Simulation summary

* Zr–O bond cleavage in Zr(OH)<sub>3</sub>-OZr(OH)<sub>3</sub> (a cluster model of ZrO<sub>2</sub>) by H<sub>2</sub>SO<sub>4</sub> in aqueous solution, 3 extra explicit H2O, [preassociated etchant] = 1 M, via initial coordination of the entering group to the metal: ωB97M-V/C-PCM//B3LYP-D4 (remark: this method missed its lab check; the change with temperature is unreliable; the metal has fewer neighbors than in many solids, so may react far more easily than its film; the metal may hold too few waters; ωB97M-V's barriers on metals are below measured ones; forms with a further bridge, which can be much lower, were left out) log10 k (Eyring, per bond, k in s⁻¹, 80 °C, 1 M preassociated etchant) 2.7, log10 k (Eyring, per bond, k in s⁻¹, 160 °C, 1 M preassociated etchant) 4.7
* rupture of the Si-N bond of Si(NH<sub>2</sub>)<sub>2</sub>F-N(SiH<sub>3</sub>)<sub>2</sub> (cluster model of silicon nitride) in aqueous solution by the anion HO<sub>2</sub>⁻ with its O-O bond kept, 3 extra explicit H2O, [etchant] = 1 M, associative pathway: ωB97M-V/C-PCM//B3LYP-D4 (remark: this method missed its lab check; the change with temperature is unreliable; probably overstates the barrier, as another protonated group would leave first; ωB97M-V's Si-N barriers are far below those from measured etch rates) base-10 logarithm of the per-bond Eyring rate in s⁻¹ at 80 °C and an etchant concentration of 1 mol L⁻¹ 0.9
* H<sub>3</sub>O⁺-promoted hydrolysis of the Ge–O bond of the SiGe oxide model cluster Ge(OH)<sub>3</sub>-OSiH<sub>3</sub> in water, no extra explicit H2O, [etchant] = 1 M, associative mechanism: DLPNO-CCSD(T)/CBS//B3LYP-D4 plus ωB97M-V/SMD solvation (remark: this method missed its lab check; the change with temperature is unreliable; with so few waters the barrier may be far off) base-10 logarithm of the per-bond Eyring rate in s⁻¹ at 80 °C and an etchant concentration of 1 mol L⁻¹ 2.9, base-10 logarithm of the per-bond Eyring rate in s⁻¹ at 160 °C and an etchant concentration of 1 mol L⁻¹ 3.5
* aqueous cleavage, by acid hydrolysis with H<sub>3</sub>O⁺, of the Al-O bond of Al(OH)<sub>2</sub>(H<sub>2</sub>O)-OSi(OH)<sub>3</sub> in a cluster model of aluminum silicate, hydrolytic pathway, 1 M etchant, 3 added explicit waters: ωB97M-V/C-PCM//B3LYP-D4 (remark: this method missed its lab check; the change with temperature is unreliable; the metal has fewer neighbors than in many solids, so may react far more easily than its film; the metal may hold too few waters; ωB97M-V's barriers on metals are below measured ones; forms with a further bridge, which can be much lower, were left out) base-10 logarithm of the per-bond Eyring rate in s⁻¹ at 80 °C and an etchant concentration of 1 mol L⁻¹ 4.6, base-10 logarithm of the per-bond Eyring rate in s⁻¹ at 160 °C and an etchant concentration of 1 mol L⁻¹ 6.2